First-principles data

## diamond cubic silicon [Fd-3m], C interstitial (Cᵢ), charge -1, spin 1/2, about Cs symmetry, nucleus: Si with 4 Si at 2.36 to 2.44 Å, 5.72 Å from the atom with the most spin
PBEsol on HSE06 geometries results
net spin on the atom (in its Voronoi cell): 0.035 electrons

## 4H-silicon carbide, Ti interstitial (Tiᵢ), 4H polytype, charge 0, spin 1, about Cs symmetry, nucleus: Si with 4 C at 1.80 to 1.98 Å and 1 Ti at 2.20 Å, 2.2 Å from the atom with the most spin
PBEsol on HSE06 geometries results
remark: the ground state is unsure
net spin on the atom (in its Voronoi cell): 0.033 electrons